Computed values

compound	space group	system	measured	functional	remark	result
SrSn2P2	R-3m	-	-	r2SCAN	-	formation energy per atom -0.60 eV atom⁻¹
HfBe2C2	P-3m1, no. 164	-	-	r2SCAN	-	formation energy per atom -0.55 eV atom⁻¹
VNi6Si	P4/mmm, no. 123	-	-	r2SCAN	-	K0 238 GPa
FeAl3Si2	I-42m, no. 121	-	-	r2SCAN	-	calculated density 3.73 g/cm³; decomposition energy (negative if stable) 71 meV/atom; cohesive energy 4.22 eV atom⁻¹
Ba2Nb5O9	P4/mmm	compare: mixture	-	BEEF-vdW against the same mixture	-	BEEF-vdW decomposition energy ΔEd (compound minus competing-phase mixture) -9 meV/atom
ThCl2F2	P21/m, no. 11	-	-	r²SCAN+rVV10	-	net magnetic moment μ 0.00 Bohr magnetons per atom
CsCuTe4	P212121, no. 19	-	-	r²SCAN+rVV10	-	formation energy per atom -0.38 eV atom⁻¹
TlSrHfF7	Cmcm, no. 63	-	-	r2SCAN	-	cell volume per atom 17.8 Å³/atom
Cs2LiAcBr6	Fm-3m, no. 225	-	-	HSE06	-	calculated Eg 5.55 eV
hexagonal La2O3	-	-	formation enthalpy -428.6 kcal/mol (hexagonal, 298 K)	the RPA on formation and cohesion (on PBEsol's orbitals)	-	RPA formation energy -3.56 eV atom⁻¹
NbSeOF7	P1, no. 1	-	-	r²SCAN+D4	-	calculated density 3.53 g/cm³; decomposition energy (negative if stable) 9 meV/atom
Cu4Mn7O16	C2221, no. 20	-	-	r2SCAN	the magnetic order is undecided	maximum local magnetic moment 2.78 Bohr magnetons; μ0M 0.89 T
RaBaCoF6	I4mm, no. 107	-	-	mBJ	-	mBJ-calculated energy gap Eg 5.42 eV
K3P	P63/mmc, no. 194	-	-	LAK	-	calculated density 1.80 g/cm³; decomposition energy (negative if stable) -39 meV/atom
Li3CrF6	R3, no. 146	-	-	r²SCAN+U	the magnetic order is undecided	maximum local magnetic moment 2.41 Bohr magnetons; μ0M 0.36 T; magnetic energy difference ΔE = E_other − EFM (lowest-energy other order) 0.0 meV per magnetic atom
LiHg	Fm-3m, no. 225	-	-	r2SCAN	-	calculated density 8.36 g/cm³; cohesive energy 1.22 eV atom⁻¹; D(EF) 0.30 per eV per atom